Computed values

* InGaZnO₄ (indium gallium zinc oxide) (P2/m), vacant Zn site neighboring an Al atom occupying a Ga lattice site (Vac_Zn–Al_Ga), cation-ordered structure, total magnetic moment 0 μB for q = 0 and 1 μB for q = -1, metastable configuration at q = 0: DFT-r2SCAN (remark: one charge is never the lowest (negative U); may be a broken-symmetry spin state; such energies were too low in their lab check) classical (Franck-Condon) emission energy for radiative electron capture at charge 0 1.36 eV, optical ionization energy (vertical) for hole detrapping from charge 0 0.43 eV
* GaN (gallium nitride), Sn atom occupying a Ga lattice site neighboring a Mn atom occupying a Ga lattice site (Sn_Ga–Mn_Ga), net magnetization 3 μB (q = +2), 4 μB (q = +1): HISS (remark: the pair isn't bound at some charges; such values missed their lab check) classical (Franck-Condon) emission energy for radiative electron capture at charge +2 2.87 eV, optical ionization energy (vertical) for hole detrapping from charge +2 1.19 eV
* α-quartz O₂Si, H interstitial neighboring a vacant Si site (Hᵢ–Vac_Si), net magnetization 2 μB (q = +1), 1 μB (q = 0): DFT-HSE06 (remark: such energies were too low in their lab check) classical (Franck-Condon) emission energy for radiative electron capture at charge +1 1.22 eV, optical ionization energy (vertical) for hole detrapping from charge +1 6.60 eV
* Si, substitutional Zn impurity neighboring a substitutional In impurity (Zn_Si–In_Si), net magnetization 1 μB (q = 0), 0 μB (q = -1): HISS (remark: such values missed their lab check) classical (Franck-Condon) emission energy for radiative electron capture at charge 0 0.96 eV, vertical electron photoionization energy of the defect in charge state -1 1.17 eV, vertical emission energy for radiative hole capture at charge state -1 0.25 eV, optical ionization energy (vertical) for hole detrapping from charge 0 0.46 eV
* m-O₂Zr, Tc atom occupying a Zr lattice site (Tc_Zr), net magnetization 0 μB (q = +3), 1 μB (q = +2): DD-r2SCAN (remark: such values missed their lab check) classical (Franck-Condon) emission energy for radiative electron capture at charge +3 4.19 eV, vertical electron photoionization energy of the defect in charge state +2 5.99 eV
* ordered Hf₀.₅Zr₀.₅O₂ (Pc), O interstitial (Oᵢ), net magnetization 1 μB (q = -1), 0 μB (q = -2): DFT-HSE06 (remark: one charge is never the lowest (negative U); the host also self-traps holes; such energies were too low in their lab check) vertical emission energy for radiative hole capture at charge state -2 0.29 eV, optical ionization energy (vertical) for hole detrapping from charge -1 3.60 eV
* c-In₂O₃, H interstitial neighboring a N atom occupying an O lattice site (Hᵢ–N_O), spin state with total moment 1 μB for defect charge +3 and 0 μB for defect charge +2, metastable form of the defect at charge +3: DFT-HSE06 (remark: it has rearranged away from the named sites; one charge is never the lowest (negative U); the pair isn't bound at some charges; such energies were too low in their lab check) classical (Franck-Condon) emission energy for radiative electron capture at charge +3 0.61 eV
* zircon-type HfO₄Si, Co atom occupying a Hf lattice site (Co_Hf), net magnetization 4 μB (q = -1), 3 μB (q = -2): DD-r2SCAN (remark: such values missed their lab check) classical (Franck-Condon) emission energy for radiative electron capture at charge -1 4.43 eV, vertical electron photoionization energy of the defect in charge state -2 6.56 eV, vertical emission energy for radiative hole capture at charge state -2 2.03 eV, optical ionization energy (vertical) for hole detrapping from charge -1 4.15 eV
* rhombohedral LaAlO3 (R-3c), Ti on Al's site, net spin 0 μB at charge +1 and 1 μB at charge 0: HISS (remark: such values missed their lab check) classical (Franck-Condon) emission energy for radiative electron capture at charge +1 0.75 eV, vertical electron photoionization energy of the defect in charge state 0 3.03 eV, vertical emission energy for radiative hole capture at charge state 0 3.13 eV, optical ionization energy (vertical) for hole detrapping from charge +1 5.41 eV
* hexagonal La₂O₃, Cu atom occupying a La lattice site (Cu_La), net magnetization 0 μB (q = 0), 1 μB (q = -1): DFT-r2SCAN (remark: it has rearranged away from the named sites; the host also self-traps holes; such energies were too low in their lab check) vertical emission energy for radiative hole capture at charge state -1 0.22 eV, optical ionization energy (vertical) for hole detrapping from charge 0 2.37 eV
* 4H-CSi (P6₃mc), C interstitial neighboring a P atom occupying a C lattice site (Cᵢ–P_C), at the k site of the C sublattice, magnetization 1 μB (charge state +2) and 0 μB (charge state +1), metastable geometry in charge state +1: DFT-HSE06 (remark: the pair isn't bound at some charges; such energies were too low in their lab check) classical (Franck-Condon) emission energy for radiative electron capture at charge +2 1.50 eV, vertical electron photoionization energy of the defect in charge state +1 2.57 eV, vertical emission energy for radiative hole capture at charge state +1 0.57 eV, optical ionization energy (vertical) for hole detrapping from charge +2 1.64 eV
* cubic O₃Sc₂ (Ia-3), N atom occupying an O lattice site (N_O), net magnetization 1 μB (q = 0), 0 μB (q = -1): DD-r2SCAN (remark: such values missed their lab check) classical (Franck-Condon) emission energy for radiative electron capture at charge 0 2.64 eV, vertical electron photoionization energy of the defect in charge state -1 5.05 eV, vertical emission energy for radiative hole capture at charge state -1 1.66 eV, optical ionization energy (vertical) for hole detrapping from charge 0 4.08 eV
* GaAs (gallium arsenide), H interstitial neighboring a vacant Ga site (Hᵢ–Vac_Ga), net magnetization 1 μB (q = -1), 0 μB (q = -2): DFT-HSE06 (remark: such energies were too low in their lab check) classical (Franck-Condon) emission energy for radiative electron capture at charge -1 0.75 eV, vertical electron photoionization energy of the defect in charge state -2 1.01 eV, vertical emission energy for radiative hole capture at charge state -2 0.34 eV, optical ionization energy (vertical) for hole detrapping from charge -1 0.60 eV
* AlN (aluminum nitride), Re atom occupying an Al lattice site (Re_Al), net magnetization 1 μB (q = +1), 0 μB (q = 0): DFT-HSE06 (remark: such energies were too low in their lab check) classical (Franck-Condon) emission energy for radiative electron capture at charge +1 1.68 eV, vertical electron photoionization energy of the defect in charge state 0 3.11 eV, vertical emission energy for radiative hole capture at charge state 0 2.49 eV, optical ionization energy (vertical) for hole detrapping from charge +1 3.92 eV
* BN (F-43m), H interstitial (Hᵢ), net magnetization 0 μB (q = +1), 1 μB (q = 0): DFT-r2SCAN (remark: such energies were too low in their lab check) classical (Franck-Condon) emission energy for radiative electron capture at charge +1 0.81 eV, vertical electron photoionization energy of the defect in charge state 0 2.47 eV, vertical emission energy for radiative hole capture at charge state 0 2.52 eV, optical ionization energy (vertical) for hole detrapping from charge +1 4.19 eV